Within r2SCAN, rhombohedral CsRhSe$_{2}$ (space group No. 166) is found to have a crystal density of 6.380 g/cc, an average nearest-neighbour interatomic distance of 2.789 angstrom, a cell length a of 3.917 angstrom, a c-axis length of 23.14 angstrom and a Cs-site bond length averaged over the 6 nearest neighbours of 3.505 angstrom.
Within PBEsol, Fe7Pt9 (space group I4/mmm) (remark: not the ground state) is found to have an E$_{form}$ of -0.10 eV atom⁻¹.
Within PET-OMat-S (machine-learned potential), Cu3BrI2 (space group Imm2) is found to have an E$_{form}$ of -0.28 eV atom⁻¹.
NbNi2 (space group Immm) (+2.4% shear strain between [001] and [100]) was studied in SOGGA, where its D(E) averaged from about 0.2 eV below to about 0.2 eV above E$_{F}$ equals 0.722 states/eV per atom, its average Fermi velocity equals 3.979 10⁵ m/s, its E$_{strained}$ − E$_{unstrained}$ equals 1.210 meV per atom and its tangential stress equals 1.242 GPa.
Within EAM (force field), tetragonal Co$_{2}$Ni$_{2}$Pt$_{3}$ (space group No. 107) is found to have a Hill-averaged shear modulus G$_{H}$ of 55.55 GPa, a modulus of elasticity (Hill average) of 151.8 GPa, an elastic stiffness coefficient c$_{11}$ of 302.4 GPa, an elastic stiffness coefficient c$_{12}$ of 153.1 GPa, an elastic stiffness coefficient c$_{13}$ of 179.3 GPa and an elastic stiffness coefficient c$_{33}$ of 178.4 GPa.
monoclinic C$_{4}$H$_{21}$NO$_{6}$ (space group No. 11) (under 0.5 GPa pressure) was studied in LDA (remark: doubtful: the cell isn't fully relaxed), where its harmonic mean of the directional hole effective masses equals 4.488 m₀.
cubic perovskite cesium zinc trifluoride was studied in PBEsol (remark: doubtful), where its harmonic mean of the directional hole effective masses equals 1.341 m₀.
rhombohedral La$_{2}$STe$_{2}$ (space group No. 166) ((0001) in-plane biaxial strain of +1.5%) was studied in r2SCAN+D3(BJ), where its harmonic mean of the directional hole effective masses equals 1.475 m₀, its E$_{strained}$ − E$_{unstrained}$ equals 3.018 meV per atom and its avg. in-plane stress (+ = tension) equals 0.901 GPa.